Calculated properties

formula & symmetry & case & functional & remark & result \\
\hline
substitutional W impurity at a lattice site 2.2 Å beneath the (0001) surface of Ti & - & - & rev-vdW-DF2 & this method missed its lab check on pure metals; magnetic, but relaxed without spin; reference state: magnetic, but relaxed without spin & solute segregation energy (zero at the corresponding site 4.5 Å deep, negative where this site is more stable) -0.07 eV \\
hexagonal Ru & P6$_3$/mmc & Re substituting for Ru at the unstable stacking fault for 1/3[-12-10] slip on (10-10) & DFT (r2SCAN) & not checked against measurements; the reference site may not be converged & ΔE$_{seg}$ (site adjacent to the fault plane, nearest position, negative = segregation favored) -0.008 eV; segregation energy at the lowest-energy site near the fault (negative = bound) -0.080 eV \\